Calculated properties

the Au6CuAl2(0 0 1) surface (Fmmm) (film thickness 6.2 Å) was studied in vdW-DF2 (remark: doubtful), where its density of states within about 0.2 eV of the Fermi level equals 0.328 states/eV per atom.
the Sc5In2Al(1 0 0) surface (I4/mmm) (film thickness 11.1 Å) was studied in HISS, where its density of states within about 0.2 eV of the Fermi level equals 0.770 states/eV per atom.
the Mg2Pd3Zn(1 1 0) surface (P4/mmm) (film thickness 6.3 Å) was studied in DFT (PBEsol), where its density of states within about 0.2 eV of the Fermi level equals 0.447 states/eV per atom.
The (010) surface of HfTi2N2 (Immm) (4.1 Å film) was studied in HSE06 hybrid DFT, where its density of states within about 0.2 eV of the Fermi level equals 0.499 states/eV per atom.
Within DFT (PBEsol), Co5CuGa4 (P4/mmm) is found to have a density of states within about 0.2 eV of the Fermi level of 0.714 states/eV per atom, a spin polarisation near the Fermi level of -34.16 %, a shear modulus (Hill average) of 88.51 GPa, a Young's modulus (Hill average) of 231.5 GPa, an elastic constant C11 of 262.0 GPa and an elastic constant C12 of 172.6 GPa.
Within r2SCAN meta-GGA, the Sc2NiAs(0 1 0) surface (Amm2) (film thickness 9.1 Å) is found to have a density of states within about 0.2 eV of the Fermi level of 0.832 states/eV per atom.
Within HSE06 hybrid DFT, the Sc3Zr2Co2(0 0 1) surface (C2/m) (film thickness 7.4 Å) is found to have a density of states within about 0.2 eV of the Fermi level of 0.851 states/eV per atom.
Within HSE06 hybrid DFT, La3Y2 (R-3m) is found to have a density of states within about 0.2 eV of the Fermi level of 1.029 states/eV per atom.
The (001) surface of PtNi2 (I41/amd) (11.0 Å film) was studied in HSE06 hybrid DFT, where its density of states within about 0.2 eV of the Fermi level equals 0.281 states/eV per atom, its spin polarisation near the Fermi level equals -34.44 % and its largest spin moment on one atom equals 1.208 μB.
Within r2SCAN meta-GGA, Sc2Zn2Al (P4/mbm) (remark: doubtful) is found to have a density of states within about 0.2 eV of the Fermi level of 0.573 states/eV per atom.
Within MS-B86bl, the (10-10) surface of MgZrSb2 (P-3m1) (10.6 Å film) is found to have a density of states within about 0.2 eV of the Fermi level of 0.328 states/eV per atom.
Au3Ag (I4/mmm) was studied in r2SCAN meta-GGA, where its density of states within about 0.2 eV of the Fermi level equals 0.262 states/eV per atom and its mean Fermi velocity equals 12.86 10⁵ m/s.
LaCuIn2 (Cmcm) was studied in rMS-RPBEl, where its density of states within about 0.2 eV of the Fermi level equals 0.439 states/eV per atom.
the CrIr(1 0 1) surface (P4/mmm) (film thickness 8.6 Å) was studied in DFT (PBEsol), where its density of states within about 0.2 eV of the Fermi level equals 1.042 states/eV per atom.
Within DFT (PBEsol), the Mg3PtAu2(1 1 0) surface (P4/mmm) (film thickness 11.2 Å) (remark: doubtful) is found to have a density of states within about 0.2 eV of the Fermi level of 0.349 states/eV per atom.
A thin (10-10)-oriented layer of SrAl (thickness ≈ 12 Å, Ga substituted for the outermost Al) was studied in r2SCAN meta-GGA, where its density of states within about 0.2 eV of the Fermi level equals 0.737 states/eV per atom.
A (001) film of Y3Sc2 (about 8 Å thick ({11-21} on the underlying hexagonal axes)) was studied in HSE06 hybrid DFT, where its density of states within about 0.2 eV of the Fermi level equals 1.321 states/eV per atom.
Within r2SCAN meta-GGA, the Hf2Mo2C3(0 0 1) surface (C2/m) (film thickness 5.2 Å) is found to have a density of states within about 0.2 eV of the Fermi level of 0.591 states/eV per atom.
Within r²SCAN+rVV10, the MgYNi2Si2(10-10) surface (P-3m1) (film thickness 7.0 Å) is found to have a density of states within about 0.2 eV of the Fermi level of 0.532 states/eV per atom.
Within HSEsol, Sc3NiGa3Ge2 (P-62m) is found to have a density of states within about 0.2 eV of the Fermi level of 0.399 states/eV per atom.
Within WC, the ordered Mg1.5Zn0.5In(1 1 0) surface (P4/mmm) (film thickness 6.7 Å) is found to have a density of states within about 0.2 eV of the Fermi level of 0.390 states/eV per atom.
Within DFT (PBEsol), the AuAsTe(1 0 0) surface (C2/m) (film thickness 5.9 Å) (remark: doubtful) is found to have a density of states within about 0.2 eV of the Fermi level of 0.402 states/eV per atom.
Ca5Ga (P4/mmm) was studied in optB88-vdW, where its density of states within about 0.2 eV of the Fermi level equals 0.945 states/eV per atom.
the Mg2Pd3Sn3(10-11) surface (P63/mcm) (film thickness 10.9 Å) was studied in BEEF-vdW, where its density of states within about 0.2 eV of the Fermi level equals 0.396 states/eV per atom.
HfNiAuAl (P-3m1) was studied in DFT (PBEsol), where its density of states within about 0.2 eV of the Fermi level equals 0.471 states/eV per atom, its shear modulus (Hill average) equals 73.36 GPa, its Young's modulus (Hill average) equals 191.3 GPa, its elastic constant C11 equals 271.1 GPa, its elastic constant C12 equals 118.9 GPa and its elastic constant C13 equals 102.7 GPa.
Within DFT-LDA, AgIn5 (P4/mmm) is found to have a density of states within about 0.2 eV of the Fermi level of 0.393 states/eV per atom.
Within EV93, the Ba2CaNbO6(0 1 0) surface (C2/m) (film thickness 11.9 Å) is found to have a density of states within about 0.2 eV of the Fermi level of 1.021 states/eV per atom.
A (001) film of ZrGa2Al3 (about 12 Å thick (on the ordered crystal's own axes), with In for the outermost Al) was studied in DFT-LDA, where its density of states within about 0.2 eV of the Fermi level equals 0.358 states/eV per atom.
the ZrAg5(1 1 0) surface (P4/mmm) (film thickness 6.2 Å) was studied in HISS, where its density of states within about 0.2 eV of the Fermi level equals 0.375 states/eV per atom.
Within r2SCAN meta-GGA, Sr2Ag2Ga (C2/c) is found to have a density of states within about 0.2 eV of the Fermi level of 0.581 states/eV per atom.
Within r²SCAN+rVV10, ZrNiSi (I4/mmm) is found to have a density of states within about 0.2 eV of the Fermi level of 0.641 states/eV per atom.
the TaPd3(1 0 0) surface (Pmmn) (film thickness 6.8 Å) was studied in rev-vdW-DF2, where its density of states within about 0.2 eV of the Fermi level equals 0.481 states/eV per atom.